Computed values

1. α-Ga2O3 (R-3c) with Mo on 6.25% of the Ga sites (2.6×10²¹ cm⁻³), periodic array of neutral dopants, at the undoped r2SCAN lattice, no spin-orbit coupling: TASK on r2SCAN geometries (remark: not checked against measurements; other states lie between the host-like edges) calculated Δ(EC − EV) on doping for the host-like band edges 0.280 eV